First-principles data

reaction 5 MoOCl4(g) + 26 SiH3Cl(g) → Mo5Si3(s) + 5 SiCl4(g) + 13 SiCl2(g) + 5 SiO(g) + 39 H2(g); ωB97M-V with measured sublimation enthalpies and rev-vdW-DF2's formation energy of the solid (remark: this method missed its lab check); reaction enthalpy at 298 K -1.63 eV
bare a-HfO$_{2}$ modified by 2:1 Br-for-O replacement (2.5/nm²), recoil ejection of HfBr from the surface, E$_{kick}$ = 20.29 eV away from the surface along its normal, on HfBr as a whole incl. bridging ligands, single run, 3 Hf-O, 3 Hf-Br and 1 Br-Hf anchoring bonds, Hf 1.62 Å below the topmost atom, 1.19 nm² cell, 0 K, fragment tracked as kicked atoms with attached ligands, dissociated ones removed; r2SCAN molecular dynamics (remark: a learned potential made the glass); magnetic moment within the departing fragment's atomic spheres (at 14.57 fs) 0.00 μB; magnetic moment within the departing fragment's atomic spheres (at 29.11 fs) 0.00 μB; magnetic moment within the departing fragment's atomic spheres (at 44.16 fs) 0.00 μB; magnetic moment within the departing fragment's atomic spheres (at 62.25 fs) 0.00 μB; magnetic moment within the departing fragment's atomic spheres (at 80.79 fs) 0.00 μB; magnetic moment within the departing fragment's atomic spheres (at 104.98 fs) 0.00 μB